* PbMgSb4O12 (space group P-31m, #162): DFT-PBEsol (remark: doubtful) hole effective mass (harmonic mean over directions) 2.342 mₑ
* Al2CS (space group R3m, #160), -3.6% biaxial strain in the (0001) plane, other dimensions held: DFT-PBE (remark: doubtful) hole effective mass (harmonic mean over directions) 0.522 mₑ
* CdSn2O3 (space group C2/m, #12): r2SCAN+D3(BJ)-ATM hole effective mass (harmonic mean over directions) 1.266 mₑ
* Sb2PClI2 (space group Pmc21, #26): PBE+D3(BJ) hole effective mass (harmonic mean over directions) 0.864 mₑ
* InAsO4 (space group Cmmm, #65): DFT-r2SCAN hole effective mass (harmonic mean over directions) 1.510 mₑ
* InBN2 (space group Pmm2, #25): TPSS (remark: doubtful: the gap is so narrow that the bands may be inverted) hole effective mass (harmonic mean over directions) 0.251 mₑ
* Al2SeS (space group P-6m2), on the lattice of Ga2SeS: DFT (LDA) hole effective mass (harmonic mean over directions) 0.425 mₑ
* ordered Sc0.75In0.25N (space group Cmmm, #65), +2.4% biaxial strain in the (001) plane, other dimensions held: DFT-PBE hole effective mass (harmonic mean over directions) 0.365 mₑ, strain energy 18.32 meV/atom, mean in-plane stress (negative in compression) 9.997 GPa
* Ga2BP3 (space group Imm2, #44), +3% biaxial strain in the (001) plane: RPBE hole effective mass (harmonic mean over directions) 0.243 mₑ
* InScF6 (space group P-3m1, #164), on the lattice of YScF6: DFT-PBEsol (remark: doubtful) hole effective mass (harmonic mean over directions) 5.568 mₑ
* SnTiO3 (space group Amm2, #38), at 10 GPa: DFT-PBE hole effective mass (harmonic mean over directions) 0.393 mₑ
* Pb2ScTaO6 (space group P4/mmm, #123): DFT (LDA) (remark: doubtful) hole effective mass (harmonic mean over directions) 0.464 mₑ
* ordered In0.25Al0.75P0.5As0.5 (space group R3m, #160), at 2 GPa: DFT-PBEsol hole effective mass (harmonic mean over directions) 0.278 mₑ
* La2YLuO6 (space group P3m1): DFT-PBE (remark: doubtful) hole effective mass (harmonic mean over directions) 4.243 mₑ
* LuScSi2O7 (space group C2, #5), +1.5% biaxial strain in the (001) plane: vdW-DF-cx (remark: doubtful) hole effective mass (harmonic mean over directions) 2.946 mₑ
* MoTe2, ultrathin sheet: rev-vdW-DF2 hole effective mass (harmonic mean over directions) 0.700 mₑ
* ordered W0.5Mo0.5SSe (space group P-3m1, #164), +1% uniaxial strain along [1-100], other dimensions held: PBE+D3(BJ) (remark: doubtful: the gap is so narrow that the bands may be inverted) hole effective mass (harmonic mean over directions) 0.991 mₑ
* YAlN2 (space group R-3m, #166): DFT-PBEsol hole effective mass (harmonic mean over directions) 0.443 mₑ, VRH shear modulus G 100.9 GPa, polycrystalline Young's modulus (Hill) 258.9 GPa, elastic stiffness constant C11 349.9 GPa, elastic stiffness constant C12 138.6 GPa
* ordered Ge0.5Sn0.5O2 (space group P21, #4): DFT-r2SCAN (remark: doubtful) hole effective mass (harmonic mean over directions) 4.870 mₑ
* ordered ZnSe0.4Te0.6 (space group I-4m2, #119): DFT-PBE hole effective mass (harmonic mean over directions) 0.183 mₑ
* Al4SnO8 (space group C2/m, #12), +0.75% biaxial strain in the (001) plane: DFT-PBEsol hole effective mass (harmonic mean over directions) 4.354 mₑ, strain energy 1.302 meV/atom, mean in-plane stress (negative in compression) 2.614 GPa
* Ge4SSe3 (space group Pm), +2.4% biaxial strain in the (001) plane: DFT (LDA) hole effective mass (harmonic mean over directions) 0.532 mₑ
* AgInI2, ultrathin sheet, +1.6% uniaxial strain along a shortest lattice vector: DFT-PBE (remark: doubtful) hole effective mass (harmonic mean over directions) 0.934 mₑ
* ZrSi5N8 (space group I-4): GLLB-SC hole effective mass (harmonic mean over directions) 2.407 mₑ